Simulation summary

Task: estimate the rev-vdW-DF2 result for CHC(C)O adsorbed on Rh(211) already carrying 16.9 O adatoms per square nanometre (surface cell area 1.07 nm²) (remark: the surface itself rearranges; the layer rearranges into a higher form than its reference, and a lower one may exist; an adsorbed state may be short-lived; the layer has a lower arrangement that the search missed; may include a further rebuilding of the surface; the layer is metastable).
Answer: minimum bond length from adsorbed-species carbon to surface rhodium 1.94 Å, minimum bond length from adsorbed-species oxygen to surface rhodium 2.04 Å, longest intra-adsorbate C-C bond length 1.48 Å, internal C-H bond length of the adsorbate 1.10 Å and internal C-O bond length of the adsorbate 1.30 Å